1. CF4 on clean NiAl(110), coverage 1.08 per nm², intact: r²SCAN+rVV10 surface distortion energy 0.00 eV, E_def(adsorbate) 0.00 eV, adsorbate-slab interaction energy, excluding deformation energies -0.18 eV, nonlocal correlation contribution to the adsorption energy (dispersion) -0.13 eV, ZPE change on adsorption 0.01 eV, highest harmonic wavenumber of the adsorbate 1242 cm⁻¹
2. 5-atom Mo nanocluster on the CH3-capped Si(111) surface, one CH3 per top Si atom, lowest form found, unreacted with the surface: rev-vdW-DF2 (remark: the same calculation in r2SCAN+rVV10 missed its lab check; rests on an intact structure that is metastable against reacting with the surface) E_form per atom (vs. bulk metal) 3.34 eV, per-atom atomization energy of the supported cluster, to free atoms and the bare surface 3.42 eV, splitting energy into 3-atom + 2-atom adsorbed clusters 4.71 eV
3. TaBe2 (Fd-3m), r2SCAN structure: r²SCAN Fermi velocity averaged over the Fermi surface 4.02 ×10⁵ m/s
4. t-HfO2, point defect Bi_Hf: HSE06 shortest Bi–O bond length, q = +1 2.04 Å, Bi displacement from the ideal lattice site, charge state +1 0.00 Å, shortest Bi–O bond length, q = -1 2.30 Å, Bi displacement from the ideal lattice site, charge state -1 0.00 Å
5. gaseous InMe2(dmp), name: (3-dimethylaminopropyl)dimethylindium (DADI): r²SCAN-D4//ωB97X-D3(BJ) (remark: not checked against measurements; the ion is at best metastable; a dipole-bound anion wouldn't show in this basis) adiabatic EA (anion rearranges during geometry optimization) -0.26 eV
6. O vacancy with added N near the interface of amorphous HfO2 on monolayer WSe2, 2.0 Å into the amorphous HfO2 from interface 1: HSE06+D3(BJ) (remark: one site in one model) net spin magnetic moment in charge state +1 0.00 μ_B, distance from the N atom to its nearest bonded neighbor, O, in the +1 charge state 1.455 Å, IAO charge of the N atom, charge state +1 -0.57 e
7. bare Ge(100) p(2×2) surface with tilted dimers, O atom (bonded to C, and to Ge of the surface) of intact adsorbed HCOOH, coverage 0.78 per nm²: r²SCAN ΔSCF on r²SCAN+rVV10 geometries (remark: not checked against measurements) initial-state component of the O 1s binding energy shift with respect to O bound to C in gaseous HCOOH 2.04 eV
8. Ti-substituted Hf0.5Zr0.5O2 (monoclinic, P21/c) with a Ti cation fraction of 6.25%, stress-free, one quasi-random Hf15Zr15Ti2O64 cell: r²SCAN+rVV10 O effective coordination number 3.4, mean O bond length 2.124 Å
9. amorphous WO3 with 4.1 OH per nm² (a model of tungsten's native oxide), reaction O-[C5H13O2Si]* + Hf(NMe2)4 → O-Hf(NMe2)3* + [C5H13O2Si]NMe2 (Hf(NMe2)4 = tetrakis(dimethylamido)hafnium) at a full inhibitor layer of trimethoxy(propyl)silane (bound by Si(nPr)(OMe)3 + H* → SiC5H13O2* + CH4O; 2.0 per nm²), less one molecule per cell,, 1.46 nm² cell, gas at 10 Pa: transition-state theory on HSE06-D3(BJ)//r²SCAN+rVV10 (remark: not checked against measurements; from a constrained structure, not a true saddle; one patch of a glass that a learned potential made; with estimated vibrations) log10 of the rate constant from the adsorbed state in s⁻¹ at 250 °C -7.6
10. S-substituted monoclinic ZrO2(-111) (6.8 O/nm² replaced, initially bare surface), reaction O(surface) + H2S(g) → S(surface) + H2O(g), 1.33 nm² cell: HSE06//r²SCAN+rVV10 (remark: not checked against measurements) integral reaction energy at this coverage, averaged from zero coverage 0.21 eV, incremental reaction energy, averaged from 5.3 per nm² up to this coverage 0.73 eV
11. HfO2 (Pbcn, SG 60) with cerium at 6.25% of cation sites, clamped to the polar phase's (001) plane at +2% biaxial strain, in its own lowest orientation, one quasi-random Hf30Ce2O64 cell: GGA-PBEsol (remark: not checked against measurements) pseudocubic lattice parameter, shortest axis 5.146 Å, intermediate pseudo-cubic cell parameter 5.352 Å, max(apc, bpc, cpc) 5.531 Å
12. one Ag adatom on Stone-Wales-defective free-standing graphene: rev-vdW-DF2 on r²SCAN+rVV10 geometries (remark: the same calculation in r2SCAN+rVV10 missed its lab check; the atom heals the defect) saddle-point energy for permeation relative to the free atom 5.24 eV, energy at the top of the pass-through path measured from the adatom state on the pristine monolayer 5.41 eV
13. bare WC(0001), ending in W, reaction SiMe3(NMe2) → SiC4H12N* + CH3* (SiMe3(NMe2) = (dimethylamino)trimethylsilane), 0.88 nm² cell: rev-vdW-DF2//r²SCAN+rVV10 (remark: r2SCAN+rVV10 missed its lab check on barriers) transition-state level, with the zero of energy at the separated reactants -0.56 eV
14. gaseous Zr(OiPr), name: isopropoxozirconium: binary-encounter-Bethe (BEB) theory on Hartree-Fock orbitals with an ωB97M-V threshold (remark: not checked against measurements; Hartree-Fock's electronic state may differ from DFT's) peak total electron-impact ionisation cross-section 15.0 Å², electron ionization (EI) cross-section peak energy 66 eV
15. gas-phase reaction SiPh(OMe)3 → SiHPh(OMe)2 + HCHO: ωB97M(2)//PBE0-D3(BJ) (remark: not checked against measurements) ΔH‡_298K for a single step 309.3 kJ/mol
16. Ru (P63/mmc), (0 1 -1 12) surface, unreconstructed, vicinal to (0001): GGA-PBEsol (remark: not checked against measurements) E_surf 3.25 J m-2
17. step Si2H6* + I* → SiH3SiH2* + HI* on TaSi2(10-12) with Si termination: harmonic transition-state theory on RPBE//rev-vdW-DF2 (remark: an adsorbate has partly split; the surface itself rearranges) log10(kf/s⁻¹) at 200 °C, per site at unit coverages 2.9, log10(kf/s⁻¹) at 300 °C, per site at unit coverages 4.8, log10(kf/s⁻¹) at 400 °C, per site at unit coverages 6.1
18. intermediate of the gas-phase oxidative addition Ru(dmbd)(CO)2 + H2 → RuH2(dmbd)(CO)2, singlet, with both the old and the new bonds; dmbd: 2,3-dimethylbutadiene: ωB97X-D3(BJ) bond length d_H–H of the cleaving bond 0.88 Å, Mayer bond order of the breaking H–H bond 0.61, internuclear distance R(Ru–H) for the shorter bond formed on going from reactants to products 1.75 Å, Mayer bond order of the shorter Ru-H bond formed in the reaction 0.35, bond distance d_Ru–H of the longer bond created by the reaction 1.76 Å, bond order from Mayer analysis of the longer Ru–H bond formed on going from reactants to products 0.35
19. Ti2N (P42/mnm), H trapped at a vacancy of N: RPBE on rescaled r²SCAN geometries (remark: not checked against measurements) log10 of the vacancy-to-host-atom ratio at which half of the hydrogen is trapped at 100 °C -5.1, log10 of the vacancy-to-host-atom ratio at which half of the hydrogen is trapped at 400 °C -3.0, log10 of the vacancy-to-host-atom ratio at which half of the hydrogen is trapped at 800 °C -2.0
20. zincblende SiGe (F-43m), point defect Pd_Si, an ordered alloy, net spin 1 μB at charge +1 and 0 μB at charge 0: HSE06 (remark: the same atoms are lower as another defect; the spin is unsure; such values missed their lab check) emission FWHM at 0 K for electron capture in charge state +1 0.10 eV
21. bare RuAl(110) following hydrogen adsorption, 4.0 × 10¹⁴ cm⁻² H added, removal of one surface atom as AlH3(g), 1.00 nm² cell: rev-vdW-DF2//r²SCAN+rVV10 (remark: not checked against measurements; an upper bound; r2SCAN+rVV10's magnetism here may be an artefact) minimum removal energy over the sites sampled, any ligands coming from the surface 6.72 eV
22. protonolysis reaction TiBr4(g) + H2O2(g) → Ti(OOH)Br3(g) + HBr(g): transition-state theory with Eckart tunneling on PW6B95-D3(BJ)//ωB97X-D3(BJ) (remark: the same calculation in ωB97M-V missed its lab check on rates) base-10 logarithm of the limiting high-pressure rate constant k∞ in cm³ molecule⁻¹ s⁻¹ at 100 °C -17.3, base-10 logarithm of the limiting high-pressure rate constant k∞ in cm³ molecule⁻¹ s⁻¹ at 200 °C -16.7, base-10 logarithm of the limiting high-pressure rate constant k∞ in cm³ molecule⁻¹ s⁻¹ at 300 °C -16.2, base-10 logarithm of the limiting high-pressure rate constant k∞ in cm³ molecule⁻¹ s⁻¹ at 400 °C -15.9
23. initially bare Al(111), after adsorbing 3.6 O per nm², reaction H2O(g) → O(surface) + H2(g), 0.83 nm² cell: r²SCAN+rVV10 (remark: this method missed its lab check) integral reaction energy at this coverage, averaged from zero coverage -2.31 eV
24. amorphous HfO2 sandwiched between two Ru(0001) electrodes, O atom (bonded to 3 Hf at 2.01 to 2.14 Å; 5.0 Å into the amorphous HfO2 from the electrode's outer plane) in a stack: r²SCAN (remark: one small model of the interface; the stack has a lower, rebuilt form) ground-state Bader charge of O -1.33 e, increase in electron population on the core-hole atom from states within about 1 eV of the Fermi energy 0.00
25. amorphous InGaZnO4 (cooled at 3 K/ps), Ga atom (bonded to 4 O; 3.00 Å from the defect) at an O vacancy holding one H (charge +1; as H on metal; the missing O was bonded to 1 In, 1 Ga and 2 Zn; nearest metals Zn at 1.7 Å, Zn at 1.8 Å, Ga at 2.1 Å, In at 3.0 Å and Zn at 3.2 Å): r²SCAN (remark: such values missed their lab check; a learned potential made the glass; includes a lasting rearrangement of the glass) C_Q(⁷¹Ga) 15.7 MHz, ηQ 0.81
26. amorphous SiO2 with 4.1 OH per nm², C atom (bonded to 3 H and C; one of 3 alike) of intact adsorbed AlEt3, coverage 0.69 per nm²: HSE06 ΔSCF on r²SCAN+rVV10 geometries (remark: not checked against measurements; one small patch, and a learned potential made the glass; the surface is metastable, as it has a lower form; at best metastable, as a reacted form is lower) carbon 1s core-electron binding energy shift (ΔCEBE) relative to the C site bonded to 3 H and one C in gaseous Al(C2H5)3 -0.72 eV
27. polar orthorhombic (Pca21) HfO2 with Sc on 6.25% of the cation sites and Ta on 6.25% of the cation sites, stress-free, one quasi-random Hf28Sc2Ta2O64 cell, uniform polarization reversal through the tetragonal structure: LDA (remark: the same calculation in r2SCAN+rVV10 missed its lab check; real films switch at far lower fields) intrinsic coercive field from the maximum slope of the switching path, forward 18.2 MV/cm, intrinsic coercive field for backward switching, from the steepest slope of the energy path 20.0 MV/cm
28. polar Pca2₁ phase of ZrO2 with 6.25 cat.% Nd and compensating vacancies on 1.56% of O sites, stress-free, one quasi-random Zr30Nd2O63 cell, uniform polarization reversal with the polar and spacer layers swapping roles: LDA (remark: the same calculation in r2SCAN+rVV10 missed its lab check; real films switch at far lower fields) intrinsic coercive field from the maximum slope of the switching path, forward 7.2 MV/cm, intrinsic coercive field for backward switching, from the steepest slope of the energy path 5.5 MV/cm
29. gaseous SbCl2(NMe2), name: dichloro(dimethylamido)antimony: PBE0-D3(BJ)//ωB97X-D3(BJ) (remark: not checked against measurements) vertical ionization energy 8.65 eV, adiabatic ionisation energy 7.99 eV, adiabatic electron affinity Eea 1.47 eV, anion vertical detachment energy 2.90 eV
30. the gas-phase dissociative electron attachment e⁻ + PO(OH)2 → P(OH)2 + O⁻: ωB97M-V//ωB97X-D3(BJ) (remark: not checked against measurements) 0 K thermochemical threshold energy 3.86 eV
31. gas-phase reaction Ru(EtCp)2 + Si(NH2)4 → Ru(NHSi(NH2)3)(EtCp) + EtCpH, second reactant: a molecular model of an amino group; surface modeled: silicon nitride; EtCpH: 1-ethylcyclopentadiene: PW6B95-D3(BJ)//ωB97X-D3(BJ) (remark: not checked against measurements; the new group bends back onto the metal, which a surface may not allow) H(products) − H(reactants) at 298 K 209.6 kJ/mol
32. α-Al2O3(0001) (hydroxylated, bridging OH: 15.3 nm⁻²), band of the O-Si stretch of SiH3 bonded to O (mixed with the antisymmetric deformation of SiH3 bonded to O; skeletal bend at Al bonded to six O; one mode per cell) at the reacting site after the step O-H* + SiH3(NSi2H6) → O-SiH3* + disilazane, 1.4 nm² cell: GGA-PBEsol (remark: not checked against measurements; the product may have lower forms; rough, from few k-points) IR intensity per cell summed over both in-plane directions 8.8 km/mol